An antimony dopant on a sulfur site (SbS) (site 1 of 2) in Al₂Ag₂S₃Se (space group C2) (1 out of 12) was studied in DSH (remark: doubtful: the run may have ended in a false, metastable or unconverged electronic or spin state), where its calculated largest energy gap near the Fermi level equals 1.077 eV, its calculated HOMO-LUMO gap equals 0.000 eV and its maximum local spin moment equals 0.453 Bohr magnetons.
Within DFT-HSE06, an arsenic dopant on a silicon site (AsSi) (site 4 of 5) in GeSi₄ (space group I4̄m2) (12.5% As substitution) is found to have a calculated largest energy gap near the Fermi level of 0.815 eV and a calculated HOMO-LUMO gap of 0.000 eV. Experimentally, Si0.8Ge0.2 (alloy, amorphous) has an optical gap of 1.62 eV (film, hydrogenated (a-Si1-xGex:H), glow discharge).
A zirconium dopant on a tantalum site (ZrTa) in Ta₂Ba₃O₈ (space group R3̄m) (1 out of 4) was studied in DFT-HSE06, where its calculated largest energy gap near the Fermi level equals 4.976 eV, its calculated HOMO-LUMO gap equals 0.098 eV, its cell spin magnetic moment equals 1 Bohr magnetons and its maximum local spin moment equals 0.264 Bohr magnetons.
Within DFT-HSE06, a neutral vacant oxygen site (VO) (site 2 of 5) in PbGe₄O₉ (space group C2) (calculated in a cell of 28 atoms) is found to have a calculated largest energy gap near the Fermi level of 3.492 eV and a calculated HOMO-LUMO gap of 3.492 eV.
Neutral germanium on the phosphorus site (GeP) in Fr₂GeP₂ (space group Ibam) (calculated in a cell of 30 atoms) was studied in DFT-PBEsol (remark: doubtful), where its calculated largest energy gap near the Fermi level equals 0.511 eV.
MgZnSSe (space group P63mc) was studied in DD-RSH-CAM, where its calculated largest energy gap near the Fermi level equals 3.728 eV and its calculated HOMO-LUMO gap equals 3.728 eV.
A sulfur dopant on an oxygen site (SO) (site 1 of 3) in SiO₂ (space group Ama2) (1 out of 32) was studied in DFT-HSE06, where its calculated largest energy gap near the Fermi level equals 6.192 eV and its calculated HOMO-LUMO gap equals 6.192 eV. Measurements on undoped SiO2 (amorphous, fused silica) find a band gap of 9.0 eV (298 K).
Within r2SCAN+rVV10, Zn substituting for Ga (site 3 of 3) in Ga5Al2As7 (space group Imm2) (1 in 10) is found to have a calculated largest energy gap near the Fermi level of 1.283 eV and a calculated HOMO-LUMO gap of 0.000 eV.
A chlorine dopant on an oxygen site (Cl_O) (4-fold site) in VBiMg₂O₆ (space group Cmcm) (1 out of 24) was studied in r2SCAN+D3(BJ), where its calculated largest energy gap near the Fermi level equals 3.157 eV and its calculated HOMO-LUMO gap equals 0.000 eV.
Within DFT-HSE06, a neutral vacant nitrogen site (VN) (next to 2 Al and 2 B) in AlBN₂ (space group P4̄m2) (calculated in a cell of 32 atoms) (remark: doubtful) is found to have a calculated largest energy gap near the Fermi level of 2.478 eV, a cell spin magnetic moment of 0.000 Bohr magnetons and a maximum local spin moment of 0.000 Bohr magnetons.
Within DFT-HSE06, Al₂MgO₄ (space group I4₁/amd) is found to have a calculated largest energy gap near the Fermi level of 7.217 eV and a calculated HOMO-LUMO gap of 7.217 eV.
Within DFT-HSE06, wurtzite ZnSe (space group P6₃mc) is found to have a calculated largest energy gap near the Fermi level of 2.460 eV and a calculated HOMO-LUMO gap of 2.460 eV. When ZnSe (P63mc) is measured, the band gap is 2.8 eV (wurtzite, 0 K, direct).